Within rev-vdW-DF2, zirconium disulfide (space group R-3m, rhombohedral) is found to have a V/N of 23.0 A^3/atom.
Within PBEsol, Ba4 Bi3 P1 Zn2 (space group Cm, monoclinic) is found to have an incompressibility of 34 GPa.
Within r2SCAN, Pd2 Zn3 Zr1 (space group P4mm, tetragonal) (remark: without LO-TO splitting) is found to have a top zone-centre optical mode of 196 cm^-1.
Within WC, Al3 Cu1 Ni1 Ru1 (space group P4mm, tetragonal) is found to have a density of states N(E) averaged over approximately EF ± 0.2 eV of 0.378 states/eV per atom.
CaEuPdPtGe6 (space group Amm2) was studied in r2SCAN, where its E_f equals -0.60 eV/atom.
Within LDA, Cu1 Hf1 Zr2 (space group P4/mmm, tetragonal) ((001)-plane biaxial strain: -0.8%) (remark: without LO-TO splitting) is found to have a top zone-centre optical mode of 185 cm^-1.
In4GeS3 (space group I4/mmm) was studied in PBEsol, where its frequency of the lowest Γ-point optical mode (negative values denote imaginary frequencies) equals 48.94 cm^-1.
Al1 Ga2 Rh3 (space group P4/mmm, tetragonal) (keeping the Co3Ga2Al lattice) was studied in HSE06, where its frequency of the lowest Γ-point optical mode (negative values denote imaginary frequencies) equals 140.2 cm^-1.